At the DFT-r2SCAN level, CuSnAs2 (space group I-42d, no. 122) shows a perceptual lightness L* of 61, a CIELAB a* of 2, a color parameter b* of -5 and a C* (CIELAB color) of 6.
According to DFT-r2SCAN, Sc2IrZn (space group P4/mmm, no. 123) has a perceptual lightness L* of 74, a CIELAB a* of 3, a color parameter b* of 6 and a C* (CIELAB color) of 7.
According to DFT-r2SCAN, La2Rh3IrGa4 (space group P-4m2, no. 115) has a perceptual lightness L* of 79, a CIELAB a* of -3, a color parameter b* of 1 and a C* (CIELAB color) of 3.
According to DFT-r2SCAN, Rh6In2C (space group P4/mmm, no. 123) has a perceptual lightness L* of 84, a CIELAB a* of -2, a color parameter b* of 10 and a C* (CIELAB color) of 10.
According to DFT-r2SCAN, MgZr2Ag (space group P4mm, no. 99) has a perceptual lightness L* of 82, a CIELAB a* of 1, a color parameter b* of 4 and a C* (CIELAB color) of 4.
According to DFT-r2SCAN, Mg2InSn2 (space group Cmmm, no. 65) has a perceptual lightness L* of 87, a CIELAB a* of -6, a color parameter b* of -5 and a C* (CIELAB color) of 8.
At the DFT-r2SCAN level, TiNbAl2 (space group P4/mmm, no. 123) shows a perceptual lightness L* of 76, a CIELAB a* of 1, a color parameter b* of 1 and a C* (CIELAB color) of 1.
According to DFT-r2SCAN, YNi4Sn2 (space group I4/mcm) has a perceptual lightness L* of 74, a CIELAB a* of 1, a color parameter b* of 3 and a C* (CIELAB color) of 4.
At the DFT-r2SCAN level, Sc3PtIn3Sn2 (space group P-62m) shows a perceptual lightness L* of 75, a CIELAB a* of 4, a color parameter b* of -6 and a C* (CIELAB color) of 7.
According to DFT-r2SCAN, Mg4NiAg2 (space group R-3m, no. 166) has a perceptual lightness L* of 85, a CIELAB a* of 3, a color parameter b* of -2 and a C* (CIELAB color) of 3.
At the DFT-r2SCAN level, Nb2Ni2Zn (space group P4/mbm, no. 127) shows a perceptual lightness L* of 81, a CIELAB a* of 2, a color parameter b* of -1 and a C* (CIELAB color) of 2.
At the DFT-r2SCAN level, Ca2Sn3 (space group P4/mbm, no. 127) shows a perceptual lightness L* of 79, a CIELAB a* of 3, a color parameter b* of 7 and a C* (CIELAB color) of 8.